Simulation summary

Q: What does r²SCAN+rVV10 shifted to the HSE06 gap give for La1 Na3 Te6 Y2 in C2/m?
A: The refractive index at 589 nm (perpendicular to the ab plane) is 2.73, the refractive index at 589 nm (along b) is 2.98 and the refractive index at 589 nm (along a) is 2.99.

Q: What does r²SCAN shifted to the HSE06 gap give for F4 Rh1 in Fdd2?
A: The refractive index at 589 nm (along a) is 3.27, the refractive index at 589 nm (along b) is 4.16 and the refractive index at 589 nm (along c) is 2.47.

Q: What does r²SCAN+rVV10 shifted to the HSE06 gap give for C1 Cl15 Pa6 in I4mm?
A: The refractive index at 589 nm (across c) is 2.01 and the refractive index at 589 nm (along c) is 1.80.

Q: What does r²SCAN+rVV10 shifted to the HSE06 gap give for Cd1 Cl2 H2 in C2/m?
A: The refractive index at 589 nm (at 5° from c) is 1.67, the refractive index at 589 nm (along b) is 1.72 and the refractive index at 589 nm (nearly perpendicular to the bc plane) is 1.74.

Task: estimate the r²SCAN+U shifted to the HSE06 gap result for Li1 Mn1 Na1 O3 in C2/m.
Answer: refractive index at 589 nm (perpendicular to the ab plane) 2.08, refractive index at 589 nm (along a) 2.28 and refractive index at 589 nm (along b) 2.30

Q: What does r²SCAN+rVV10 shifted to the HSE06 gap give for K3SiTe3 in C2/m?
A: The refractive index at 589 nm (at 53° from c) is 2.31, the refractive index at 589 nm (along b) is 2.42 and the refractive index at 589 nm (at 26° from a) is 2.46.

Task: estimate the r²SCAN shifted to the HSE06 gap result for Na5 P3 Sn1 in P21/c.
Answer: refractive index at 589 nm (along b) 3.28, refractive index at 589 nm (at 12° from a) 3.42 and refractive index at 589 nm (at 19° from c) 3.45

Task: estimate the r²SCAN+rVV10 shifted to the HSE06 gap result for Mn1 Se5 Sr2 Zr1 in Cmc21.
Answer: refractive index at 589 nm (along a) 3.32, refractive index at 589 nm (along b) 3.41 and refractive index at 589 nm (along c) 3.03

Q: What does r²SCAN+rVV10 shifted to the HSE06 gap give for Cd1 Fr1 Li1 Po2 in I-4m2?
A: The refractive index at 589 nm (across c) is 2.96 and the refractive index at 589 nm (along c) is 2.88.

Q: What does r²SCAN shifted to the HSE06 gap give for La6 O12 Pu1 in R-3?
A: The refractive index at 589 nm (across c) is 2.08 and the refractive index at 589 nm (along c) is 2.03.

Task: estimate the r²SCAN+U shifted to the HSE06 gap result for Ag3 Cl6 I2 U1 in C2/m.
Answer: refractive index at 589 nm (at 31° from a) 2.29, refractive index at 589 nm (along b) 2.59 and refractive index at 589 nm (at 38° from c) 2.79

Q: What does r²SCAN shifted to the HSE06 gap give for Li2BaPH in Cmcm?
A: The refractive index at 589 nm (along a) is 2.76, the refractive index at 589 nm (along b) is 3.01 and the refractive index at 589 nm (along c) is 2.91.

Q: What does r²SCAN+rVV10 shifted to the HSE06 gap give for As2 Br9 Rb3 in P-3m1?
A: The refractive index at 589 nm (across c) is 2.50 and the refractive index at 589 nm (along c) is 2.54.

Q: What does r²SCAN+rVV10 shifted to the HSE06 gap give for As2 In1 Mg1 Rb1 in C2/m?
A: The refractive index at 589 nm (at 21° from c) is 2.90, the refractive index at 589 nm (along b) is 3.18 and the refractive index at 589 nm (at 30° from a) is 3.26.

Q: What does r²SCAN+rVV10 shifted to the HSE06 gap give for Mn2 S6 Ti1 in P-3m1?
A: The refractive index at 589 nm (across c) is 5.03 and the refractive index at 589 nm (along c) is 3.47.

Q: What does r²SCAN shifted to the HSE06 gap give for Ba2 S6 Sc1 Ta1 in P21/c?
A: The refractive index at 589 nm (nearly perpendicular to the ab plane) is 3.79, the refractive index at 589 nm (along b) is 3.80 and the refractive index at 589 nm (at 6° from a) is 3.87.

Q: What does r²SCAN shifted to the HSE06 gap give for Ag2 Cu1 F6 Sr1 in P21/c?
A: The refractive index at 589 nm (at 59° from a) is 1.58, the refractive index at 589 nm (along b) is 1.61 and the refractive index at 589 nm (at 29° from c) is 1.61.

Q: What does r²SCAN shifted to the HSE06 gap give for Ca1 Mn1 O1 Se1 in Cmc21?
A: The refractive index at 589 nm (along a) is 2.43, the refractive index at 589 nm (along b) is 2.30 and the refractive index at 589 nm (along c) is 2.29.

Task: estimate the r²SCAN+rVV10 shifted to the HSE06 gap result for As1 In3 Se2 Te1 in Cm.
Answer: refractive index at 589 nm (along b) 3.18, refractive index at 589 nm (at 25° from c) 3.23 and refractive index at 589 nm (at 35° from a) 3.34

Task: estimate the r²SCAN shifted to the HSE06 gap result for Ag1 F6 Y1 Zn1 in P-31c.
Answer: refractive index at 589 nm (across c) 1.53 and refractive index at 589 nm (along c) 1.50

Task: estimate the r²SCAN shifted to the HSE06 gap result for Mo1 O4 Rb1 Tl1 in P21/m.
Answer: refractive index at 589 nm (nearly perpendicular to the bc plane) 1.99, refractive index at 589 nm (along b) 2.00 and refractive index at 589 nm (at 9° from c) 2.03

Task: estimate the r²SCAN+rVV10 shifted to the HSE06 gap result for K6 O1 S6 Ti2 in P21/c.
Answer: refractive index at 589 nm (along b) 1.99, refractive index at 589 nm (at 14° from a) 2.00 and refractive index at 589 nm (at 29° from c) 2.07

Task: estimate the r²SCAN+rVV10 shifted to the HSE06 gap result for C16H13N3O4S2 in P-1.
Answer: refractive index at 589 nm (at 55° from a) 1.68, refractive index at 589 nm (at 33° from b) 1.91 and refractive index at 589 nm (at 11° from c) 2.03

Q: What does r²SCAN+rVV10 shifted to the HSE06 gap give for I2 Pa1 Te1 in Cm?
A: The refractive index at 589 nm (along b) is 2.51, the refractive index at 589 nm (along a) is 2.67 and the refractive index at 589 nm (perpendicular to the ab plane) is 2.62.

Q: What does r²SCAN+rVV10 shifted to the HSE06 gap give for Ag1 As2 Cs1 Si1 in Cmme?
A: The refractive index at 589 nm (along a) is 3.08, the refractive index at 589 nm (along b) is 2.71 and the refractive index at 589 nm (along c) is 3.50.

Q: What does r²SCAN+rVV10 shifted to the HSE06 gap give for C9H20N2O4 in Cmc21?
A: The refractive index at 589 nm (along a) is 1.53, the refractive index at 589 nm (along b) is 1.60 and the refractive index at 589 nm (along c) is 1.62.

Q: What does r²SCAN+rVV10 shifted to the HSE06 gap give for Au2 Cs3 K1 Sb2 in Pm?
A: The refractive index at 589 nm (at 24° from a) is 2.65, the refractive index at 589 nm (at 44° from c) is 3.75 and the refractive index at 589 nm (along b) is 4.08.

Task: estimate the r²SCAN+U shifted to the HSE06 gap result for Na2 O5 Ti1 V1 in Cmc21.
Answer: refractive index at 589 nm (along a) 2.03, refractive index at 589 nm (along b) 2.06 and refractive index at 589 nm (along c) 1.98

Q: What does r²SCAN shifted to the HSE06 gap give for Ca4 K2 O16 Si4 U1 in P-1?
A: The refractive index at 589 nm (at 51° from b) is 1.65, the refractive index at 589 nm (at 35° from a) is 1.68 and the refractive index at 589 nm (at 21° from c) is 1.71.

Task: estimate the r²SCAN+U+rVV10 shifted to the HSE06 gap result for V3SeI3Br4 in P1.
Answer: refractive index at 589 nm (at 49° from a) 2.26, refractive index at 589 nm (at 22° from b) 2.53 and refractive index at 589 nm (at 42° from a) 2.53

Q: What does r²SCAN+rVV10 shifted to the HSE06 gap give for NaLaUS4 in Imma?
A: The refractive index at 589 nm (along a) is 2.91, the refractive index at 589 nm (along b) is 2.24 and the refractive index at 589 nm (along c) is 2.31.

Task: estimate the r²SCAN+rVV10 shifted to the HSE06 gap result for As3 La1 Zn3 in P63/m.
Answer: refractive index at 589 nm (across c) 3.96 and refractive index at 589 nm (along c) 4.41